| Formula | Space group | Functional | Remark | Result |
|---|---|---|---|---|
| AgGa$_{2}$Sc$_{3}$ | No. 123 | HSE06 hybrid DFT | - | electronic DOS in a window of about ±0.2 eV centered on the Fermi energy 0.439 states/eV per atom |
| Ru$_{4}$Si$_{3}$Zr | No. 123 | DFT-LDA | - | electronic DOS in a window of about ±0.2 eV centered on the Fermi energy 0.223 states/eV per atom |
| AlInMgTe$_{4}$ | No. 82 | DFT (PBEsol) | - | formation energy -0.48 eV/atom |
| MoPt$_{3}$ | No. 139 | HISS | - | volume per atom 14.8 Å³ per atom |
| Ru$_{3}$SiZr$_{2}$ | No. 164 | DFT-LDA | - | energy of mixing ΔE$_{mix}$ (reference states: RuSi and RuZr, both in space group Pm$\bar{3}$m) -27.79 meV per atom |
| CdHgSTe | No. 156 | DFT (PBEsol) | - | Hill shear modulus 13.82 GPa; Young's modulus E in the Hill approximation 37.84 GPa; single-crystal elastic constant C11 67.56 GPa; single-crystal elastic constant C12 40.55 GPa; single-crystal elastic constant C13 34.21 GPa; single-crystal elastic constant C33 80.22 GPa |
| Pt$_{2}$Se$_{7}$TeZr$_{2}$ | No. 156 | rVV10 | - | electronic DOS in a window of about ±0.4 eV centered on the Fermi energy 0.293 states/eV per atom |
| AsInLi | No. 164 | PET-MAD-S 1.6 (machine-learned potential) | without LO-TO splitting | ω$_{max}$(Γ) 336 cm-1 |